Calculated properties

At the DFT-HSE06 level, Bi₄GeS₇ in P-3m1 shows a calculated least direct gap of 1.11 eV. At the DFT-r2SCAN level, Hf3ZrN2 in C2/m shows a volume of 16 Å³/atom. According to r2SCAN+rVV10, against HSE06's band edges, a Sb_Si center in SiSeS in P2₁/c has a defect's donor level, below the conduction-band bottom of 2.50 eV, a defect's acceptor level, above the valence-band top of 1.70 eV and a defect's deepest level, from the nearer band edge of 1.70 eV. According to DFT-r2SCAN, C₃O₂S₂F₄ in P2₁/c has an electronic permittivity by r2SCAN of 2.48. At the DFT-HSE06 level, AgCuZnSiTe₄ in I-4 shows a volume of 28 Å³/atom. At the r2SCAN, against HSE06's band edges level, a Fᵢ center in Ba₂CaO₃ in P-3m1 shows a defect's deepest level, from the nearer band edge of 1.21 eV and a defect's acceptor level, above the valence-band top of 1.21 eV. At the DFT-r2SCAN level, antiperovskite Yb₃PbO shows a density of 11.30 g/cm³, an energy above competing phases of -55 meV/atom, a cohesive energy of 4.07 eV/atom and a states at Fermi level of 0.34 per eV per atom. According to DFT-HSE06, Ag₈Ga₇RhO₁₆ in R-3m has a formation energy of -1.2 eV/atom.